Calculated properties

Within ωB97X-D3(BJ), the gas-phase ligand exchange Rh(acac)(cod) + AlCl3 → Rh(cod)Cl + Al(acac)Cl2 (acac: acetylacetonate, cod: 1,5-cyclooctadiene) is found to have a R_Rh–O (reacting bond in reactant 1) of 2.05 angstrom, a first-reactant Mayer bond order for the Rh–O bond that undergoes reaction of 0.70, a first reactant's Hirshfeld charge on rhodium of 0.34 e, a d(Al–Cl) of the reacting bond in the second reactant of 2.07 angstrom, a MBO of the reacting Al–Cl bond in reactant 2 of 1.27 and a q(Al) (Hirshfeld, second reactant) of 0.54 e.

Within ωB97X-D3(BJ), an intermediate of the gas-phase ligand exchange Rh(hfac)(CO)2 + Si2H6 → RhH(CO)2 + CF3C(O)CHC(CF3)OSiH2SiH3 (singlet, whose only reacting bonds are the old Rh-O and the new Rh-H; hfac: hexafluoroacetylacetonate) is found to have a scissile Rh–O bond distance of 2.16 angstrom, a Mayer bond order of the Rh–O bond broken in the reaction of 0.64, a scissile Si–H bond distance of 2.64 angstrom, a Mayer bond order of the Si–H bond broken in the reaction of 0.03, a Rh-H bond distance (bond that forms during the reaction) of 1.54 angstrom and a Mayer bond index of the Rh-H bond that the reaction creates of 0.90.